wurtzite GaN [P63mc], Sc on Ga's site next to interstitial Be, charge +2, atom: Sc with 4 N at 2.05 to 2.16 Å, part of the defect by r2SCAN ΔSCF (remark: such values missed their lab check, which had only other elements) → ΔE_B(Sc 2p) relative to Sc_Ga (q = 0) 1.11 eV, initial-state Sc 2p binding-energy shift with respect to the Sc_Ga defect with charge 0 1.16 eV, final-state component of the Sc 2p CLS (vs. Sc_Ga with q = 0) -0.05 eV